DFT results

## NaBaPtH3 (P63/mmc)
r2SCAN results
electron DOS mass m_de: 0.65 m₀
effective density of states in the conduction band at 300 K: 1.3e+19 cm^-3
energy separation to the next conduction band: 0.41 eV
valence-band hole effective mass: 0.90 m₀
m*_DOS,h: 1.9 m₀
valence band effective density of states N_v at 300 K: 6.6e+19 cm^-3

## Ag2CrF5 (Immm)
r2SCAN+U results
electron DOS mass m_de: 0.63 m₀
effective density of states in the conduction band at 300 K: 1.3e+19 cm^-3
energy distance to the next-lowest conduction band with the same spin orientation: 0.84 eV
valence-band hole effective mass: 3.9 m₀
m*_DOS,h: 5.8 m₀
valence band effective density of states N_v at 300 K: 3.5e+20 cm^-3

## ordered Cs0.75K0.25S (Immm)
r2SCAN+rVV10 results
electron DOS mass m_de: 1.8 m₀
effective density of states in the conduction band at 300 K: 6e+19 cm^-3
energy separation to the next conduction band: 0.44 eV
valence-band hole effective mass: 2.9 m₀
m*_DOS,h: 3.8 m₀
valence band effective density of states N_v at 300 K: 1.9e+20 cm^-3

## BaAg2SnTeSe3 (P1)
r2SCAN+rVV10 results
electron DOS mass m_de: 0.46 m₀
effective density of states in the conduction band at 300 K: 7.9e+18 cm^-3
energy separation to the next conduction band: 1.39 eV
valence-band hole effective mass: 0.37 m₀
m*_DOS,h: 0.39 m₀
valence band effective density of states N_v at 300 K: 6.1e+18 cm^-3

## C8H12O4 (P-1)
r2SCAN+rVV10 results
electron DOS mass m_de: 7.5 m₀
effective density of states in the conduction band at 300 K: 5.2e+20 cm^-3
energy separation to the next conduction band: 0.01 eV
valence-band hole effective mass: 13 m₀
m*_DOS,h: 13 m₀
valence band effective density of states N_v at 300 K: 1.1e+21 cm^-3

## thallous hexafluorophosphate (R-3m)
r2SCAN results
electron DOS mass m_de: 0.89 m₀
effective density of states in the conduction band at 300 K: 2.1e+19 cm^-3
energy separation to the next conduction band: 1.86 eV
valence-band hole effective mass: 1.9 m₀
m*_DOS,h: 4.3 m₀
valence band effective density of states N_v at 300 K: 2.2e+20 cm^-3

## Cs2RbFe(CN)6 (P21/c)
r2SCAN results
electron DOS mass m_de: 6.8 m₀
effective density of states in the conduction band at 300 K: 4.4e+20 cm^-3
energy distance to the next-lowest conduction band with the same spin orientation: 0.00 eV
ΔE from CBM to opposite-spin CBM: 3.21 eV
m*_DOS,h: 13 m₀
valence band effective density of states N_v at 300 K: 1.2e+21 cm^-3

## Sr2YBiCu2O7 (Ima2)
r2SCAN results
electron DOS mass m_de: 1.6 m₀
effective density of states in the conduction band at 300 K: 5.1e+19 cm^-3
energy distance to the next-lowest conduction band with the same spin orientation: 0.02 eV
valence-band hole effective mass: 0.71 m₀
m*_DOS,h: 3.0 m₀
valence band effective density of states N_v at 300 K: 1.3e+20 cm^-3

## Y2ZrO5 (Pnma)
r2SCAN results
electron DOS mass m_de: 0.79 m₀
effective density of states in the conduction band at 300 K: 1.8e+19 cm^-3
energy separation to the next conduction band: 0.73 eV
valence-band hole effective mass: 1.5 m₀
m*_DOS,h: 1.4 m₀
valence band effective density of states N_v at 300 K: 4.1e+19 cm^-3

## RbLiAgBr3 (P21/m)
r2SCAN+rVV10 results
electron DOS mass m_de: 0.41 m₀
effective density of states in the conduction band at 300 K: 6.6e+18 cm^-3
energy separation to the next conduction band: 1.47 eV
valence-band hole effective mass: 3.4 m₀
m*_DOS,h: 6.8 m₀
valence band effective density of states N_v at 300 K: 4.4e+20 cm^-3

## C12H18N4NiO3 (P-1)
r2SCAN+rVV10 results
electron DOS mass m_de: 6.1 m₀
effective density of states in the conduction band at 300 K: 3.8e+20 cm^-3
energy separation to the next conduction band: 0.15 eV
m*_DOS,h: 23 m₀
valence band effective density of states N_v at 300 K: 2.7e+21 cm^-3
energy separation between the two highest valence bands: 0.01 eV

## Bi4MnS7 (C2/m)
r2SCAN+rVV10 results
electron DOS mass m_de: 0.33 m₀
effective density of states in the conduction band at 300 K: 4.8e+18 cm^-3
energy distance to the next-lowest conduction band with the same spin orientation: 0.42 eV
valence-band hole effective mass: 0.89 m₀
m*_DOS,h: 0.86 m₀
valence band effective density of states N_v at 300 K: 2e+19 cm^-3

## RbBaPuCl6 (P-31c)
r2SCAN+rVV10 results
electron DOS mass m_de: 20 m₀
effective density of states in the conduction band at 300 K: 2.2e+21 cm^-3
energy distance to the next-lowest conduction band with the same spin orientation: 0.00 eV
ΔE from CBM to opposite-spin CBM: 1.64 eV
m*_DOS,h: 24 m₀
valence band effective density of states N_v at 300 K: 2.9e+21 cm^-3

## K2MnBr4Cl2 (I4/mmm)
r2SCAN+U+rVV10 results
electron DOS mass m_de: 0.86 m₀
effective density of states in the conduction band at 300 K: 2e+19 cm^-3
energy distance to the next-lowest conduction band with the same spin orientation: 0.30 eV
valence-band hole effective mass: 1.0 m₀
m*_DOS,h: 2.2 m₀
valence band effective density of states N_v at 300 K: 8.2e+19 cm^-3

## C14H16N2O3 (P-1)
r2SCAN+rVV10 results
electron DOS mass m_de: 8.0 m₀
effective density of states in the conduction band at 300 K: 5.7e+20 cm^-3
energy separation to the next conduction band: 0.06 eV
valence-band hole effective mass: 4.7 m₀
m*_DOS,h: 5.5 m₀
valence band effective density of states N_v at 300 K: 3.2e+20 cm^-3

## LiAgH2F8 (P-1)
r2SCAN+rVV10 results
electron DOS mass m_de: 16 m₀
effective density of states in the conduction band at 300 K: 1.6e+21 cm^-3
energy separation to the next conduction band: 0.01 eV
valence-band hole effective mass: 7.9 m₀
m*_DOS,h: 10 m₀
valence band effective density of states N_v at 300 K: 8.5e+20 cm^-3

## MnWF6 (R-3)
r2SCAN+U results
electron DOS mass m_de: 12 m₀
effective density of states in the conduction band at 300 K: 1e+21 cm^-3
energy distance to the next-lowest conduction band with the same spin orientation: 2.18 eV
ΔE from CBM to opposite-spin CBM: 1.04 eV
valence-band hole effective mass: 9.8 m₀
m*_DOS,h: 9.2 m₀

## C9H4Cl6O4 (P21)
r2SCAN+rVV10 results
electron DOS mass m_de: 16 m₀
effective density of states in the conduction band at 300 K: 1.5e+21 cm^-3
energy separation to the next conduction band: 0.00 eV
valence-band hole effective mass: 25 m₀
m*_DOS,h: 11 m₀
valence band effective density of states N_v at 300 K: 9.1e+20 cm^-3

## C12H18N4 (P21/c)
r2SCAN+rVV10 results
electron DOS mass m_de: 7.5 m₀
effective density of states in the conduction band at 300 K: 5.2e+20 cm^-3
energy separation to the next conduction band: 0.00 eV
valence-band hole effective mass: 8.0 m₀
m*_DOS,h: 9.1 m₀
valence band effective density of states N_v at 300 K: 6.9e+20 cm^-3

## cubic CsPbF3 (Pm-3m)
r2SCAN results
electron DOS mass m_de: 1.1 m₀
effective density of states in the conduction band at 300 K: 3.1e+19 cm^-3
energy separation to the next conduction band: 0.00 eV
valence-band hole effective mass: 0.38 m₀
m*_DOS,h: 0.37 m₀
valence band effective density of states N_v at 300 K: 5.6e+18 cm^-3

## Zn2SnF6 (P-31m)
r2SCAN results
electron DOS mass m_de: 0.56 m₀
effective density of states in the conduction band at 300 K: 1e+19 cm^-3
energy separation to the next conduction band: 2.11 eV
valence-band hole effective mass: 1.2 m₀
m*_DOS,h: 1.8 m₀
valence band effective density of states N_v at 300 K: 6.2e+19 cm^-3

## RaC2O4·H2O (C2/m)
r2SCAN results
electron DOS mass m_de: 2.6 m₀
effective density of states in the conduction band at 300 K: 1.1e+20 cm^-3
energy separation to the next conduction band: 0.37 eV
valence-band hole effective mass: 3.5 m₀
m*_DOS,h: 8.6 m₀
valence band effective density of states N_v at 300 K: 6.3e+20 cm^-3

## C11H6ClN4O3Re (P-1)
r2SCAN+rVV10 results
electron DOS mass m_de: 4.4 m₀
effective density of states in the conduction band at 300 K: 2.3e+20 cm^-3
energy separation to the next conduction band: 0.05 eV
m*_DOS,h: 16 m₀
valence band effective density of states N_v at 300 K: 1.7e+21 cm^-3
energy separation between the two highest valence bands: 0.02 eV

## Ca2ZrO4 (Pbam)
r2SCAN results
electron DOS mass m_de: 1.1 m₀
effective density of states in the conduction band at 300 K: 3.1e+19 cm^-3
energy separation to the next conduction band: 0.07 eV
valence-band hole effective mass: 3.1 m₀
m*_DOS,h: 5.3 m₀
valence band effective density of states N_v at 300 K: 3.1e+20 cm^-3